AuLuO2 [R-3m] | Boltzmann equation in the hybrid HSE06 | share of the lattice thermal conductivity that is tunnelling between modes at 300 K by the Boltzmann equation in HSE06 0.57 % | ratio of the best direction's lattice thermal conductivity to the worst's at 300 K by the Boltzmann equation in HSE06 1.48 | lattice thermal conductivity in its worst direction at 300 K by the Boltzmann equation in HSE06 13.58 W/(m K) | mean width of the phonons, as a share of their frequency, at 300 K by the Boltzmann equation in HSE06 1.37 % | mean lattice thermal conductivity in HSE06 at 300 K 15.77 W/(m K)
ordered Cd0.5Zn0.5Te0.75Se0.25 [C2] | Boltzmann equation in the hybrid HSE06 | share of the lattice thermal conductivity that is tunnelling between modes at 300 K by the Boltzmann equation in HSE06 1.00 % | ratio of the best direction's lattice thermal conductivity to the worst's at 300 K by the Boltzmann equation in HSE06 1.06 | lattice thermal conductivity in its worst direction at 300 K by the Boltzmann equation in HSE06 5.20 W/(m K) | mean width of the phonons, as a share of their frequency, at 300 K by the Boltzmann equation in HSE06 1.30 % | mean lattice thermal conductivity in HSE06 at 300 K 5.4 W/(m K)
Mg4Sb2O9 [P-3c1] | Boltzmann equation in the hybrid HSE06 | share of the lattice thermal conductivity that is tunnelling between modes at 300 K by the Boltzmann equation in HSE06 4.88 % | ratio of the best direction's lattice thermal conductivity to the worst's at 300 K by the Boltzmann equation in HSE06 1.06 | lattice thermal conductivity in its worst direction at 300 K by the Boltzmann equation in HSE06 9.76 W/(m K) | mean width of the phonons, as a share of their frequency, in HSE06 at 300 K 1.2 % | mean lattice thermal conductivity in HSE06 at 300 K 9.95 W/(m K)
InMg2SbN4 [Pmn21] | Boltzmann equation in the hybrid HSE06 | share of the lattice thermal conductivity that is tunnelling between modes at 300 K by the Boltzmann equation in HSE06 0.22 % | ratio of the best direction's lattice thermal conductivity to the worst's at 300 K by the Boltzmann equation in HSE06 1.60 | lattice thermal conductivity in its worst direction at 300 K by the Boltzmann equation in HSE06 39.13 W/(m K) | mean width of the phonons, as a share of their frequency, in HSE06 at 300 K 0.4 % | mean lattice thermal conductivity in HSE06 at 300 K 50.53 W/(m K)